First-principles data

ordered In0.5Al0.5N (No. 156); SevenNet-0 (machine-learned potential); minimum optical phonon frequency ω_min at the Γ point (imaginary modes negative): 151.3 cm⁻¹
Li2InPb (Fm-3m); r2SCAN; minimum optical phonon frequency ω_min at the Γ point (imaginary modes negative): 64.62 cm⁻¹
TaWMoS6, sheet, -1.2% biaxial strain in its plane; PBEsol; minimum optical phonon frequency ω_min at the Γ point (imaginary modes negative): 93.40 cm⁻¹
cubic RbCdCl3 (Pm-3m); vdW-DF-C09; minimum optical phonon frequency ω_min at the Γ point (imaginary modes negative): 38.44 cm⁻¹
Ni-Pt-Ag-Al compound NiPtAgAl (No. 216); PBEsol; minimum optical phonon frequency ω_min at the Γ point (imaginary modes negative): 129.4 cm⁻¹
Li3PS4 (No. 121), under 5 GPa; PBE; minimum optical phonon frequency ω_min at the Γ point (imaginary modes negative): 83.45 cm⁻¹
hexagonal La2O3 (P-3m1), +1% biaxial strain in the (0001) plane, other dimensions held; PBE; minimum optical phonon frequency ω_min at the Γ point (imaginary modes negative): 95.28 cm⁻¹; relative permittivity εr (electronic contribution, averaged over directions): 4.746; vs experiment: unstrained La2O3 (P-3m1): electronic permittivity 4 (from refractive index squared)
Si2N2O (No. 36), biaxially strained by +3.6% in the (010) plane, cell otherwise fixed; PBEsol; minimum optical phonon frequency ω_min at the Γ point (imaginary modes negative): 178.8 cm⁻¹; relative permittivity εr (electronic contribution, averaged over directions): 3.423; direction-averaged n(0): 1.850; vs experiment: unstrained Si2N2O (sinoite, Cmc21): refractive index 1.855 (at 589 nm, greatest principal value)
Re-Co-Pt compound Re3Co3Pt2 (No. 38); PET-OMat-S (machine-learned potential); minimum optical phonon frequency ω_min at the Γ point (imaginary modes negative): 85.17 cm⁻¹
gallium aluminum antimonide GaAl2Sb3 (No. 156), under 2 GPa; PBEsol; minimum optical phonon frequency ω_min at the Γ point (imaginary modes negative): 41.41 cm⁻¹
AlGaNP (No. 156), uniaxial [11-20] strain of -3%, laterally clamped; PBEsol; minimum optical phonon frequency ω_min at the Γ point (imaginary modes negative): 106.1 cm⁻¹
ordered Hg0.25Zn0.75S (No. 6), +2% equibiaxial strain in (010); PET-OMAD-S (machine-learned potential); minimum optical phonon frequency ω_min at the Γ point (imaginary modes negative): 34.55 cm⁻¹
D019 GaTi3 (No. 194), +0.75% equibiaxial strain in (0001); r2SCAN; minimum optical phonon frequency ω_min at the Γ point (imaginary modes negative): 140.6 cm⁻¹
AuKSeO6 (No. 149), under 8 GPa; PBE; minimum optical phonon frequency ω_min at the Γ point (imaginary modes negative): 157.5 cm⁻¹; relative permittivity εr (electronic contribution, averaged over directions): 5.228; direction-averaged n(0): 2.287
InBN2 (No. 187); rev-vdW-DF2; minimum optical phonon frequency ω_min at the Γ point (imaginary modes negative): -516.3 cm⁻¹
nickel oxide NiO2, free-standing 2D crystal, biaxially strained in plane by -1.5%; WC; minimum optical phonon frequency ω_min at the Γ point (imaginary modes negative): 496.0 cm⁻¹
K4SbTaO6 (No. 143), under uniaxial strain of -4.5% in the [0001] direction; PBE; minimum optical phonon frequency ω_min at the Γ point (imaginary modes negative): 59.92 cm⁻¹
ZrSiC2 (No. 186); MACE-MPA-0 (machine-learned potential); minimum optical phonon frequency ω_min at the Γ point (imaginary modes negative): -55.20 cm⁻¹
ordered Ga0.5Al0.5P (No. 115), -0.8% equibiaxial strain in (100); PBEsol; minimum optical phonon frequency ω_min at the Γ point (imaginary modes negative): 114.2 cm⁻¹; relative permittivity εr (electronic contribution, averaged over directions): 9.432; direction-averaged n(0): 3.071
ReO3-type WO3; PET-MAD-S 1.6 (machine-learned potential); minimum optical phonon frequency ω_min at the Γ point (imaginary modes negative): -252.9 cm⁻¹
Al2NP (P3m1), +1.2% biaxial strain in the (0001) plane; PBE; minimum optical phonon frequency ω_min at the Γ point (imaginary modes negative): 144.3 cm⁻¹
ordered CdCl1.5Br0.5 (No. 156); LDA; minimum optical phonon frequency ω_min at the Γ point (imaginary modes negative): 28.83 cm⁻¹
t-Te; LDA; minimum optical phonon frequency ω_min at the Γ point (imaginary modes negative): 78.36 cm⁻¹
magnesium lutetium oxide MgLu2O4 (No. 139), under 4.5 GPa; PBE (remark: doubtful); minimum optical phonon frequency ω_min at the Γ point (imaginary modes negative): -167.7 cm⁻¹